First-principles data

Hf on W's site in amorphous Ru46W28N26, mean over sites by PBEsol on r2SCAN geometries (remark: not checked against measurements; a learned potential made the glass; only 2 sites gave a value; sites were chosen for an easy hop of the host's atom) => solute–vacancy binding energy for an adjacent W vacancy (positive = attraction) -0.18 eV, barrier to jump into a neighbouring W vacancy 0.81 eV, vacancy-assisted diffusion activation energy measured from the W self-diffusion value (difference of migration barriers, less the binding to the vacancy) -0.30 eV
amorphous W36Si14N50 with one W atom replaced by Zr, mean over sites by RPBE on r2SCAN geometries (remark: not checked against measurements; a learned potential made the glass; only 2 sites gave a value; sites were chosen for an easy hop of the host's atom) => solute–vacancy binding energy for an adjacent W vacancy (positive = attraction) 0.42 eV, vacancy-assisted diffusion activation energy measured from the W self-diffusion value (difference of migration barriers, less the binding to the vacancy) -0.91 eV
Si on W's site in amorphous W2N, mean over sites by PBEsol on r2SCAN geometries (remark: not checked against measurements; a learned potential made the glass; some hops differ from the host atom's; sites were chosen for an easy hop of the host's atom) => solute–vacancy binding energy for an adjacent W vacancy (positive = attraction) -0.21 eV
amorphous W36Si14N50 with one W atom replaced by Si, mean over sites by PBEsol on r2SCAN geometries (remark: not checked against measurements; a learned potential made the glass; sites were chosen for an easy hop of the host's atom) => solute–vacancy binding energy for an adjacent W vacancy (positive = attraction) 0.32 eV
V on W's site in amorphous W64B20N16, mean over sites by r2SCAN meta-GGA (remark: not checked against measurements; a learned potential made the glass; sites were chosen for an easy hop of the host's atom) => solute–vacancy binding energy for an adjacent W vacancy (positive = attraction) -0.06 eV, barrier to jump into a neighbouring W vacancy 0.74 eV, vacancy-assisted diffusion activation energy measured from the W self-diffusion value (difference of migration barriers, less the binding to the vacancy) -0.08 eV
amorphous Ni55W45 with one W atom replaced by Sn, mean over sites by r2SCAN meta-GGA (remark: not checked against measurements; a learned potential made the glass; only 1 site gave a value; sites were chosen for an easy hop of the host's atom) => solute–vacancy binding energy for an adjacent W vacancy (positive = attraction) 0.69 eV, barrier to jump into a neighbouring W vacancy 0.20 eV
amorphous W50Si20N30 with one W atom replaced by Si, mean over sites by PBEsol on r2SCAN geometries (remark: not checked against measurements; a learned potential made the glass; some hops differ from the host atom's; some hops don't start from their lowest state; only 2 sites gave a value; sites were chosen for an easy hop of the host's atom) => solute–vacancy binding energy for an adjacent W vacancy (positive = attraction) 0.12 eV, vacancy-assisted diffusion activation energy measured from the W self-diffusion value (difference of migration barriers, less the binding to the vacancy) -1.14 eV